Computed values

Q: What does band alignment in G0W0 (on r²SCAN's bands) give for the (110) surface of Ag2Ga2Te3S (C2)?
A: The ionisation energy of the most stable surface (G₀W₀) is 5.94 eV and the electron affinity from one-shot GW is 4.45 eV.

Task: estimate the r²SCAN result for In<sub>2</sub>Pt<sub>2</sub>Sc (Pmmn, no. 59).
Answer: net spin moment 0.00 μB per atom

Q: What does r²SCAN+U give for MgZn15V16O48 (P1) (remark: the magnetic order is undecided)?
A: The net spin moment is 0.20 μB per atom.

Q: What does HSE06 give for TbAgSe2 (I41md)?
A: The cell volume per atom is 25.1 Å3/atom.

Task: estimate the r²SCAN result for AlHf<sub>2</sub>Mo (P4/mmm, no. 123).
Answer: ρ 10.72 g/cm^3, formation energy ΔE<sub>cp</sub> relative to the most competing phases -1 meV/atom, atomization energy per atom 5.81 eV per atom and Fermi-level density of states 0.51 per eV per atom

Q: What does r²SCAN+rVV10 give for La<sub>10</sub>Te<sub>19</sub> (P4<sub>2</sub>/n, no. 86)?
A: The net spin moment is 0.00 μB per atom.

Task: estimate the DD-r²SCANH with spin-orbit coupling result for Ag2ZnSnSeS3 (Cm).
Answer: difference between the lowest direct and fundamental band gaps (E<sub>dir</sub> − E<sub>g</sub>) in DD-r2SCANH 0.00 eV

Q: What does r²SCAN+U+rVV10 give for CaMn(C3H2O4)2·4H2O (C2/c)?
A: The sliding energy barrier is 23.63 meV/Å^2 and the energy barrier for interlayer sliding at the more resistant gap if two exist is 23.63 meV/Å^2.

Task: estimate the r²SCAN result for Bi<sub>7</sub>CoNi<sub>8</sub>Y<sub>8</sub> (F-43m, no. 216).
Answer: heat of formation -0.60 eV per atom

Q: What does HSE06 give for O<sub>4</sub>PrScSr (P2<sub>1</sub>2<sub>1</sub>2<sub>1</sub>, no. 19) (remark: 4f levels left out)?
A: The calculated minimum direct band gap is 5.65 eV and the calculated band gap including spin-orbit coupling is 5.62 eV.

Task: estimate the r²SCAN result for epsilon-Co<sub>3</sub>N.
Answer: heat of formation 0.17 eV per atom

Q: What does PBEsol give for a (112)-oriented surface of Sr<sub>5</sub>Tl<sub>3</sub> (I4/mcm, no. 140)?
A: The workfunction is 2.61 eV.